With PBE, we obtain for YAlN₂ [C2/m, #12] a volume of 14.2 Å³/atom.
Calculations on ThAu [Cmcm, #63] (-1.5% (001) biaxial strain) with PBEsol yield a volume of 24.8 Å³/atom.
With MACE-MPA-0 (machine-learned potential), we obtain for Y₂HfSiO₇ [Cm, #8] (+1% uniaxial strain parallel to [001]) a volume of 15.0 Å³/atom.
Calculations on LiScAs₂O₇ [C2, #5] with PET-OMAD-S (machine-learned potential) yield a volume of 12.6 Å³/atom.
Calculations on TiZr2Al [R-3m] (+0.8% uniaxial strain along [11-20]) with SevenNet-0 (machine-learned potential) yield a volume of 20.1 Å³/atom.
Calculations on ordered Ga₀.₅Al₀.₅N [P3m1, #156] with PBEsol yield a volume of 10.9 Å³/atom.
With PET-OMAD-S+D3(BJ) (machine-learned potential), we obtain for AlBNAs [P-6m2, #187] (external pressure of 4.5 GPa) a volume of 13.1 Å³/atom.
With MACE-MPA-0 (machine-learned potential), we obtain for BaCaW₂O₈ [I-4, #82] (external pressure of 15 GPa) a volume of 13.4 Å³/atom.